Simulation summary

Formula  Space group  Theory  Formation energy [eV/atom]
KAl(SO4)2 (potassium aluminum sulfate)  C2/m  r2SCAN meta-GGA  -2.06
Mn3Pd12Ga  P4/mmm  r2SCAN meta-GGA  -0.38
AgAlAu4Zn2  R-3m  r2SCAN meta-GGA  -0.22
Pb2ZnF6  P42/ncm  r2SCAN meta-GGA  -2.58
Al3Ca3NiSi2  P-62m  r2SCAN meta-GGA  -0.48
H5Li2Pd  Cmcm  r2SCAN meta-GGA  -0.26
MoNb4  I4/m  r2SCAN meta-GGA  -0.06
Nb2PtTi  Ama2  r2SCAN meta-GGA  -0.58
Sr2Zn4In3Ge  P-4m2  r2SCAN meta-GGA  -0.34
BaK4Np3O12  Im-3m  r2SCAN+U  -2.80
Au4Ca3In  R-3m  r2SCAN meta-GGA  -0.74
Ir2Si2Zr  I4/mmm  r2SCAN meta-GGA  -1.00
RaHfS3  Pm-3m  r2SCAN+rVV10  -2.13
Ru3Sc2Ta  Cmmm  r2SCAN meta-GGA  -0.69
Ni4O12P3Rb  Pnnm  r2SCAN+U  -2.07
AgBaGa2Ir  P4/mmm  r2SCAN meta-GGA  -0.46
MgMnO7P2  P-1  r2SCAN+U  -2.63
CoLa3  Pnma  r2SCAN meta-GGA  -0.02
Ag2Ga12Mg5  C2/m  r2SCAN meta-GGA  -0.04
Al8BaCa3  R3m  r2SCAN meta-GGA  -0.30
CeEr2HoN4  P2/m  r2SCAN meta-GGA  -1.95
Ag6Mg5Sc  Immm  r2SCAN meta-GGA  -0.21
Gd3N6Ta2  I4/mmm  r2SCAN meta-GGA  -1.57
CoMnRb2S4  Fddd  r2SCAN+rVV10  -1.02
GeSe3Sr  P21/c  r2SCAN+rVV10  -1.07
AlBaPt2  Pmmn  r2SCAN meta-GGA  -0.98
Ag2Mn3S6  C2/m  r2SCAN meta-GGA  -0.66
Cs3Rb2H5  C2/m  r2SCAN+rVV10  -0.23
C7H18N2  Cmc21  r2SCAN+rVV10  -0.19
Ge3LiSr2  Fmmm  r2SCAN meta-GGA  -0.65
AgF6PdRh  P42nm  r2SCAN meta-GGA  -1.51
InIr3Sc2  P-3m1  r2SCAN meta-GGA  -0.86